Calculated properties

According to PBEsol, HgAg2GeSSe3 in Cm (-0.5% isotropic strain within the (001) plane) has a strain energy E_s of 0.166 meV per atom and a mean biaxial stress (tension positive) of -0.217 GPa.